DFT results

At the r2SCAN+rVV10 level, a vacuum-separated ZrO2 (110) slab containing 4 cation layers and constructed from the monoclinic structure (space group P21/c) (bare surfaces) (remark: not checked against measurements) shows a mean d(M–O_2c) at the surface of 1.99 Å, an average Bader charge of 2-fold coordinated surface O of -1.25 e, a mean d(M–O_3c) at the surface of 2.11 Å and an average Bader charge of 3-fold coordinated surface O of -1.31 e. At the r2SCAN+rVV10 level, an isolated slab with 5 metal-atom layers built from bulk non-polar Pbcn Hf0.5Zr0.5O2 in the (111) orientation (hkl relative to a 4.9 Å × 5.7 Å × 5.2 Å cell, alternating Hf and Zr cation planes, unpassivated) (remark: not checked against measurements; it may have no barrier to the lower form; only metastable) shows a mean cation–O bond length for 2-coordinate O on the lower-vacuum-level side of 1.99 Å, a mean net Bader charge of O with 2 nearest-neighbor cations at the face with the lower E_vac of -1.27 e, a mean cation–O bond length for 3-coordinate O on the lower-vacuum-level side of 2.13 Å and a mean net Bader charge of O with 3 nearest-neighbor cations at the face with the lower E_vac of -1.35 e. At the r2SCAN+rVV10 level, a freestanding (001)-oriented HfO2 thin film 8 cation layers thick, cut from the ferroelectric orthorhombic Pca2_1 phase (P ∥ c, OH⁻(ads) on the P+ face and H⁺(ads) on the P− face, 1 of each per 26 Å² cell) (remark: not checked against measurements) shows a mean bond distance from O to its 2 nearest-neighbor cations at the surface the polarization points toward of 1.99 Å, a mean Bader charge q_B of μ_2-O at the surface on the positive side of the polarization of -1.28 e, a mean bond distance from O to its 4 nearest-neighbor cations at the surface the polarization points toward of 2.20 Å, a mean Bader charge q_B of μ_4-O at the surface on the positive side of the polarization of -1.36 e, an average cation–OH bond length for 2-fold coordinated OH on the positive polar surface of 2.23 Å and a ⟨q_Bader⟩ for OH coordinated by 2 cations on the positive polar face of -0.70 e.